## Mg6TiO8 (magnesium titanium oxide) (Fm-3m), uniaxial [001] strain of +0.75%
DFT-PBEsol results
volume: 10 Å³/atom

## NbWB2 (niobium tungsten boride) (Pmc2_1)
DFT (r2SCAN) results
density of states within about 0.2 eV of the Fermi level: 0.362 states/eV per atom

## BeMg3Se4 (R3m)
hybrid DFT (HSE06) results
formation energy: -1.2 eV/atom

## NaAgF6 (sodium silver fluoride) (R-3)
evGW@r²SCAN results
calculated band gap: 6.8 eV

## PbGeSe2 (P4/nmm)
DFT (r2SCAN) results
volume: 27 Å³/atom

## CaWO4 (calcium tungsten oxide) (I4_1/a), ε_biax = +1.5% in the (001) plane
DFT-PBEsol results
energy relative to the unstrained cell: 2.982 meV/atom
mean in-plane stress, positive in tension: 2.390 GPa

## Cu2HgBr3I (P1)
hybrid DFT (HSE06) results
volume: 30 Å³/atom

## RbLaIn2Cl6 (R3), -0.8% biaxial strain in the (10-10) plane
hybrid DFT (HSE06) results
calculated smallest direct gap: 4.558 eV

## TiAg2In (F-43m)
rMS-RPBEl results
density of states within about 0.2 eV of the Fermi level: 0.612 states/eV per atom
mean Fermi velocity: 3.218 10⁵ m/s

## LaAlTa2O8 (Imm2)
MACE-MPA-0 (machine-learned potential) results
formation energy: -3.1 eV/atom

## ThOsH6 (R-3m)
hybrid DFT (HSE06) results
calculated smallest direct gap: 3.695 eV

## Mo2RhNi intermetallic (P4/mmm)
PET-OMAD-S (machine-learned potential) results
remark: without LO-TO splitting
highest zone-center phonon frequency: 218 cm-1